Computed values

Compound	Space group	System	Method	Remark	Energy of formation [eV]
ZnLaMg$_{4}$	Pmma	neutral magnesium antisite on the zinc site (MgZn), supercell size: 24 atoms, reference: pure elements	HSE06	doubtful: it includes the strain energy of another functional's geometry	0.78
Sn$_{2}$Rh$_{3}$Y	P6mm	neutral vacant tin site (VSn), supercell size: 36 atoms, reference: pure elements	PET-MAD-S 1.6 (machine-learned potential)	-	3.18
AuPt$_{3}$Ca$_{2}$Ge$_{4}$	P$\bar{4}$m2	neutral gold self-interstitial (Au$_{\mathrm{i}}$), supercell size: 30 atoms, reference: pure elements	r2SCAN+SOC	doubtful: it includes the strain energy of another functional's geometry	1.73
Cr$_{2}$VScO$_{6}$	R3	neutral scandium antisite on the vanadium site (Sc$_{\mathrm{V}}$), supercell size: 40 atoms, reference: pure elements	r2SCAN+rVV10	doubtful: it includes the strain energy of another functional's geometry	-3.87
CaMg2PBi	P3m1	neutral Mg-on-Ca antisite, 45-atom cell, from the pure elements	r2SCAN+SOC	doubtful: it includes the strain energy of another functional's geometry	2.05
Al$_{2}$Zn$_{2}$Y	I4/mmm	neutral neon interstitial (Ne$_{\mathrm{i}}$), supercell size: 25 atoms, reference: pure elements	PBEsol	-	4.11
ordered Ta$_{0.5}$Nb$_{0.5}$WS$_{4}$	P$\bar{6}$m2	neutral vacant tungsten site (VW), supercell size: 48 atoms, reference: pure elements	r²SCAN	doubtful: it includes the strain energy of another functional's geometry	6.33
ordered Ga$_{1.5}$Al$_{0.5}$NSb	P1	neutral vacant gallium site (VGa) (site 1 of 6), supercell size: 32 atoms, reference: pure elements	HSE06	doubtful: it includes the strain energy of another functional's geometry	0.89
B₃KO₆Zn	P1̄	V_O× center (site 6 of 6), vs. pure elements, 44 atoms/cell	MACE-MPA-0 (machine-learned potential)	-	6.21
Tl2MnCl2Br4	I4/mmm	neutral Br vacancy, 36-atom cell, from the pure elements	HSE06	doubtful: it includes the strain energy of another functional's geometry	-0.25
ordered Cd$_{0.125}$Zn$_{0.875}$Se$_{0.25}$Te$_{0.75}$	Pmm2	neutral vacant zinc site (VZn) (site 5 of 5), supercell size: 32 atoms, reference: pure elements	r2SCAN+D3(BJ)	-	2.73
CaF2	Pnma	neutral F interstitial, 48-atom cell, Ca-rich	r2SCAN+D3(BJ)-ATM	doubtful: it includes the strain energy of another functional's geometry	7.41
PtNi5Al6	Cmmm	neutral Ni vacancy (site 2 of 3), 36-atom cell, from the pure elements	PBEsol	-	1.15
TiScP	P4/nmm	neutral nitrogen interstitial (N$_{\mathrm{i}}$), supercell size: 48 atoms, reference: pure elements	HSE06	doubtful: it includes the strain energy of another functional's geometry	-1.80
Pt$_{2}$YMg	Fm$\bar{3}$m	neutral vacant platinum site (VPt), supercell size: 32 atoms, reference: pure elements	r2SCAN+D3(BJ)+SOC	doubtful: it includes the strain energy of another functional's geometry	1.50
ordered Zr$_{0.125}$Ti$_{0.875}$N	Cmmm	neutral vacant titanium site (VTi) (site 2 of 4), supercell size: 32 atoms, reference: pure elements	HSE06	doubtful: it includes the strain energy of another functional's geometry	3.62
ZnPd$_{6}$Mo	P4/mmm	neutral zinc antisite on the palladium site (ZnPd) (next to 4 Mo and 8 Pd), supercell size: 32 atoms, reference: pure elements	PBEsol	-	-0.10
ordered PdTe$_{1.5}$Se$_{0.5}$	P2$_{1}$	neutral tellurium self-interstitial (Te$_{\mathrm{i}}$), supercell size: 24 atoms, reference: pure elements	HSE06	doubtful: it includes the strain energy of another functional's geometry	2.02
Cs$_{4}$HF$_{3}$	Pm$\bar{3}$m	neutral vacant cesium site (VCs) (next to 6 F), supercell size: 32 atoms, reference: pure elements	AM05	doubtful: it includes the strain energy of another functional's geometry	3.01
Ag2PdO2	C2/m	neutral O vacancy, 35-atom cell, from the pure elements	HSE06	doubtful: it includes the strain energy of another functional's geometry	1.42
NiPt$_{6}$W	P4/mmm	neutral hydrogen interstitial (H$_{\mathrm{i}}$), supercell size: 32 atoms, reference: pure elements	HSE06	doubtful: it includes the strain energy of another functional's geometry	0.32
PtRu$_{2}$Sc$_{3}$	P$\bar{3}$m1	neutral vacant platinum site (VPt), supercell size: 36 atoms, reference: pure elements	r²SCAN	-	3.79
CaYPd8B2	P-31m	neutral Y-on-Pd antisite (13-fold site), 36-atom cell, from the pure elements	HSE06	doubtful: it includes the strain energy of another functional's geometry	1.03
In$_{3}$YTe$_{4}$	R$\bar{3}$m	neutral vacant yttrium site (VY), supercell size: 32 atoms, reference: pure elements	LDA	doubtful: it includes the strain energy of another functional's geometry	3.97